Simulation summary

SiC (P6_3mc, #186), Al substituting for C at the (0001) single Shockley-type stacking fault, (3,1) in Zhdanov notation,, 4H polytype, Zhdanov numbers counted towards the Si face, charge -1, relative to its cubic site in the bulk on the polar fault's lower-energy side
functional: r2SCAN (VASP)
remark: not checked against measurements; uncertain by about 0.005 eV from the potential step across the fault
site energy (0.9 Å from the fault's middle towards the cation face, in cubic stacking): -0.092 eV
site energy (1.6 Å from the fault's middle towards the anion face, in cubic stacking): 0.016 eV
site energy (3.5 Å from the fault's middle towards the cation face, in hexagonal stacking): -0.033 eV
site energy (4.1 Å from the fault's middle towards the anion face, in hexagonal stacking): 0.019 eV
site energy (14.2 Å from the fault's middle towards the anion face, in hexagonal stacking): 0.052 eV